First-principles data

| compound | symmetry | functional | calculated E$_{g}$ (direct) [eV] |
|---|---|---|---|
| rhombohedral RbLuS$_{2}$ | R$\bar{3}$m | HSE06 hybrid DFT | 4.14 |
| PbSnF8 | P4/mmm | HSE06 hybrid DFT | 4.59 |